Computed values

Task: estimate the r²SCAN result for Li2La3O(BO3)3 (Cm).
Answer: formation energy -3.0 eV/atom

Task: estimate the PBE result for CeFeSi$_2$ (Cmcm, no. 63).
Answer: formation energy -0.7 eV/atom

Task: estimate the revPBE+D3 result for SiH3F (P21/c).
Answer: formation energy -0.7 eV/atom

Task: estimate the r²SCAN result for ScCoGa$_5$ (P4/mmm, no. 123).
Answer: formation energy -0.4 eV/atom